DFT results

| compound | symmetry | case | functional | remark | result |
|---|---|---|---|---|---|
| AgCu5 | P4/mmm, tetragonal | under 10 GPa | DFT-HSE06 | - | DOS near EF (about ±0.2 eV) 0.222 states/eV per atom |
| Cu2Ge4NbV | P4mm, tetragonal | - | HSE12 | - | DOS near EF (about ±0.2 eV) 0.112 states/eV per atom |
| Ti2Zn | P-62m, hexagonal | in the unit cell of Ti2Al | optPBE-vdW | - | DOS near EF (about ±0.2 eV) 1.579 states/eV per atom |
| Au2Zn3 | R-3m, rhombohedral | - | DFT-HSE06 | - | DOS near EF (about ±0.2 eV) 0.188 states/eV per atom |
| TiGe3 | I4/mmm | - | rev-vdW-DF2 | - | DOS near EF (about ±0.2 eV) 0.608 states/eV per atom; average band velocity magnitude at EF 4.617 10⁵ m/s |
| MgLu3Y2 | P4/mmm | - | vdW-DF2 | - | DOS near EF (about ±0.2 eV) 1.489 states/eV per atom; polycrystalline shear modulus in the Voigt-Reuss-Hill approximation 21.22 GPa; E_Hill 54.33 GPa; C11 71.04 GPa; C12 20.03 GPa; C13 34.82 GPa |
| AuLaSn | P6_3mc, hexagonal | (0001) biaxial strain, ε = +2% | DFT-PBEsol | doubtful: the average over energy may be far from the value at the Fermi level itself, and can even change the other way | DOS near EF (about ±0.2 eV) 0.213 states/eV per atom |
| Al4NbZr | F-43m, cubic | under biaxial strain of +1% in the (001) plane, other dimensions fixed | DFT-PBEsol | - | DOS near EF (about ±0.2 eV) 0.394 states/eV per atom; strain energy 3.357 meV per atom; mean in-plane stress σ∥ (positive = tensile) 3.178 GPa |
| Ir3V2 | Immm, orthorhombic | under 12 GPa | r²SCAN+SOC | - | DOS near EF (about ±0.2 eV) 0.880 states/eV per atom |
| PdSnTe4 | C2/m, monoclinic | - | r²SCAN+SOC | - | DOS near EF (about ±0.2 eV) 0.240 states/eV per atom |
| NiRu2 | I4/mmm, tetragonal | in the unit cell of Ru2Pt | HSE03+SOC | - | DOS near EF (about ±0.2 eV) 0.984 states/eV per atom; average band velocity magnitude at EF 4.390 10⁵ m/s |
| CuPdSr2 | R3m, rhombohedral | - | DFT-r2SCAN | - | DOS near EF (about ±0.2 eV) 0.652 states/eV per atom; average band velocity magnitude at EF 4.925 10⁵ m/s |
| CuIn3La4 | Pmm2, orthorhombic | uniaxial [010] strain of -1% | HISS+SOC | - | DOS near EF (about ±0.2 eV) 0.678 states/eV per atom |
| vanadium phosphide (VP) | I4_1md, tetragonal | in the unit cell of WP | DFT-HSE06 | - | DOS near EF (about ±0.2 eV) 0.210 states/eV per atom; average band velocity magnitude at EF 2.734 10⁵ m/s |
| ReS4Zr | Cm, monoclinic | - | rVV10 | - | DOS near EF (about ±0.2 eV) 0.307 states/eV per atom; polycrystalline shear modulus in the Voigt-Reuss-Hill approximation 26.52 GPa; E_Hill 67.70 GPa; isotropic Poisson ratio (VRH) 0.277 |
| Zr2PdSb3 | P-4m2 | - | r²SCAN+SOC | - | DOS near EF (about ±0.2 eV) 0.460 states/eV per atom |
| Ru2PtGa4 | I4/mmm | - | AM05 | - | DOS near EF (about ±0.2 eV) 0.444 states/eV per atom |
| Ni3Sn | P63/mmc | +1.6% biaxial strain in the (0001) plane, other dimensions held | DFT-HSE06 | - | DOS near EF (about ±0.2 eV) 0.338 states/eV per atom; strain energy 8.192 meV per atom; mean in-plane stress σ∥ (positive = tensile) 6.235 GPa |
| Ru3CoNi2 | Pmmm | - | optPBE-vdW | - | DOS near EF (about ±0.2 eV) 1.408 states/eV per atom; spin polarization near EF -10.01 %; largest local magnetic moment (spin contribution) 1.002 μ_B |
| Co2Fe2NiPt | P4/mmm, tetragonal | - | DFT-HSE06 | - | DOS near EF (about ±0.2 eV) 0.284 states/eV per atom; spin polarization near EF -22.28 %; polycrystalline shear modulus in the Voigt-Reuss-Hill approximation 90.09 GPa; E_Hill 231.5 GPa; C11 252.3 GPa; C12 129.2 GPa |
| TiCo2Pt | P4/mmm | -1.5% biaxial strain in the (001) plane | DFT-PBEsol | doubtful: the cell isn't fully relaxed | DOS near EF (about ±0.2 eV) 0.883 states/eV per atom; average band velocity magnitude at EF 2.920 10⁵ m/s; largest local magnetic moment (spin contribution) 0.000 μ_B; strain energy 2.024 meV per atom; mean in-plane stress σ∥ (positive = tensile) -3.888 GPa |
| AlSc4Zr | P4/mmm, tetragonal | - | rMS-RPBEl | - | DOS near EF (about ±0.2 eV) 1.167 states/eV per atom |
| AlCuGaHf | Pmmm, orthorhombic | - | DFT-r2SCAN | - | DOS near EF (about ±0.2 eV) 0.309 states/eV per atom; average band velocity magnitude at EF 6.871 10⁵ m/s; polarization-averaged intraband plasma energy 5.295 eV; ρ × λ (directional average) 14.09 10⁻¹⁶ Ω m² |
| Mg2N2Ni | C2/m, monoclinic | - | optB88-vdW | - | DOS near EF (about ±0.2 eV) 0.197 states/eV per atom |